Calculations on the S_O defect in baddeleyite-type HfO₂ (O site with 3 Hf ligands, mean bond length 2.08 Å, net spin moment 0 μB when the charge is +2 and 1 μB when it is +1) with DD-r2SCAN (remark: it has rearranged away from the named sites; a lower electronic state was found; one charge is never the lowest (negative U); such values missed their lab check) yield a PL FWHM (0 K, electron capture, initial charge +2) of 0.60 eV.

With r2SCAN, we obtain for the Mg_Si defect in β-Si₃N₄ (spin magnetic moments of 2 and 1 μB in charge states 0 and -1, respectively) (remark: depends on the cell's size; such values missed their lab check) a PL FWHM (0 K, electron capture, initial charge 0) of 0.42 eV.

Calculations on the Zrᵢ defect in diamond cubic Si (spin magnetic moments of 3 and 2 μB in charge states +1 and 0, respectively) with DD-r2SCAN (remark: the spin is unsure; such values missed their lab check) yield a PL FWHM (0 K, electron capture, initial charge +1) of 0.09 eV and a photoluminescence linewidth at 0 K for recombination of a valence-band hole with the defect in charge state 0 of 0.10 eV.

Calculations on the Mg_Si defect in 4H-SiC (Si(k) site, total magnetization 2 μ_B (q = 0) and 1 μ_B (q = -1)) with HISS (remark: such values missed their lab check) yield a PL FWHM (0 K, electron capture, initial charge 0) of 0.43 eV and a photoluminescence linewidth at 0 K for recombination of a valence-band hole with the defect in charge state -1 of 0.39 eV.

Calculations on Ca on Ga's site next to a vacancy of N in wurtzite GaN in P63mc (net spin 0 μB at charge +2 and 1 μB at charge +1) with HSE06 (remark: such values missed their lab check) yield a PL FWHM (0 K, electron capture, initial charge +2) of 0.40 eV.

Calculations on the Fe_Al defect in alpha-Al₂O₃ in R3̄c, #167 (spin magnetic moments of 4 and 3 μB in charge states -1 and -2, respectively) with DD-r2SCAN (remark: such values missed their lab check) yield a photoluminescence linewidth at 0 K for recombination of a valence-band hole with the defect in charge state -2 of 0.70 eV.